Calculated properties

Sr2C2I [C2/c] / r2SCAN, from the Fermi surface / mean plasma frequency: 2.30 eV
Zr6N [R-3] / r2SCAN, from the Fermi surface / mean plasma frequency: 2.34 eV
L12 Pd3Sn [Pm-3m] / r2SCAN, from the Fermi surface / mean plasma frequency: 2.21 eV
YPdAl [Pnma] / r2SCAN, from the Fermi surface / mean plasma frequency: 3.48 eV
NaAgAl [Cmcm] / r2SCAN, from the Fermi surface / mean plasma frequency: 5.64 eV
Cu3Zr5Te12 [P2/m] / r2SCAN, from the Fermi surface / mean plasma frequency: 1.31 eV
FeIr3 [I4/mmm] / r2SCAN, from the Fermi surface / mean plasma frequency: 5.37 eV
Lu2Ni2Bi [Cmmm] / r2SCAN, from the Fermi surface / mean plasma frequency: 4.51 eV
HfTaC2 [P4/nmm] / r2SCAN+rVV10, from the Fermi surface / mean plasma frequency: 5.56 eV
CaRh2B2 [Fddd] / r2SCAN, from the Fermi surface / mean plasma frequency: 2.36 eV
SrPtP [P-6m2] / r2SCAN, from the Fermi surface / mean plasma frequency: 5.15 eV
CaMn2Pt3 [P6/mmm] / r2SCAN, from the Fermi surface / mean plasma frequency: 4.21 eV
Ba3Sr2Ge3 [Ima2] / r2SCAN, from the Fermi surface / mean plasma frequency: 1.53 eV
Y5AlGe2 [Ama2] / r2SCAN, from the Fermi surface / mean plasma frequency: 1.00 eV
Y2RuRhB4 [P21/m] / PBE, from the Fermi surface / mean plasma frequency: 2.24 eV
Zr3Al4C6 [R-3m] / r2SCAN, from the Fermi surface / mean plasma frequency: 2.56 eV
ZrNiGa [P-62m] / r2SCAN+rVV10, from the Fermi surface / mean plasma frequency: 2.88 eV
NaGe6As6 [C2/m] / r2SCAN, from the Fermi surface / mean plasma frequency: 2.50 eV
V3Sn [Cmcm] / r2SCAN, from the Fermi surface / mean plasma frequency: 2.87 eV
MoPb12S2 [R3m] / r2SCAN+rVV10, from the Fermi surface / mean plasma frequency: 6.81 eV
Y5Pt4 [Pnma] / r2SCAN, from the Fermi surface / mean plasma frequency: 1.95 eV
B2 ScZn [Pm-3m] / r2SCAN, from the Fermi surface / mean plasma frequency: 4.78 eV
HfCuSi2 [P4/nmm] / r2SCAN+rVV10, from the Fermi surface / mean plasma frequency: 4.50 eV
V7Pt [I4/mmm] / r2SCAN, from the Fermi surface / mean plasma frequency: 4.63 eV
La2Ru2I [P6_3/mmc] / r2SCAN+rVV10, from the Fermi surface / mean plasma frequency: 1.85 eV
BaLaCd2Ge2 [P-3m1] / r2SCAN, from the Fermi surface / mean plasma frequency: 2.24 eV
PbMo6S8 [R-3] / r2SCAN, from the Fermi surface / mean plasma frequency: 1.22 eV
K2Au3In [Pmma] / r2SCAN, from the Fermi surface / mean plasma frequency: 2.27 eV
Li2Rh3B2 [Pbam] / r2SCAN+rVV10, from the Fermi surface / mean plasma frequency: 3.88 eV
Ba2GeSi [Amm2] / r2SCAN+rVV10, from the Fermi surface / mean plasma frequency: 1.70 eV
Ti7C4O4 [P3m1] / r2SCAN+rVV10, from the Fermi surface / mean plasma frequency: 3.61 eV
Ho2CuSb4 [P4_2/nmc] / r2SCAN+rVV10, from the Fermi surface / mean plasma frequency: 4.95 eV